{"compound": "Rh₃Y₄", "space_group": "I4̄3d", "method": "r2SCAN", "formation energy per atom [eV per atom]": -0.7}
{"compound": "Ta2O5", "space_group": "C2/m", "method": "r2SCAN", "formation energy per atom [eV per atom]": -3.1, "experiment": "Ta2O5 (β, orthorhombic): formation enthalpy -2045.3 kJ/mol"}
{"compound": "NiAs-type MoN", "space_group": "P63/mmc", "method": "r2SCAN", "formation energy per atom [eV per atom]": -0.2, "experiment": "MoN (phase not stated): formation enthalpy -17 kcal/mol"}
{"compound": "GaInSeS₂", "space_group": "P3̄m1", "method": "r2SCAN+rVV10", "formation energy per atom [eV per atom]": -0.7}
{"compound": "TiMn₅Ca₄Sr₂O₁₈", "space_group": "P3̄", "method": "r2SCAN+U", "formation energy per atom [eV per atom]": -2.7}
{"compound": "RbClO4", "space_group": "P63mc", "method": "r2SCAN+rVV10", "formation energy per atom [eV per atom]": -0.7, "experiment": "RbClO4 (Pnma): formation enthalpy -434.4 kJ/mol (298.15 K)"}
{"compound": "rhombohedral GeSe", "space_group": "R3m", "method": "vdW-DF-cx", "formation energy per atom [eV per atom]": -0.3, "experiment": "GeSe (Pnma): formation enthalpy -50.3 kJ/mol (298.15 K, fluorine combustion calorimetry)"}
{"compound": "Ba₈Cu₃HAs₇O₃₂S", "space_group": "P1", "method": "r2SCAN+U", "formation energy per atom [eV per atom]": -2.2}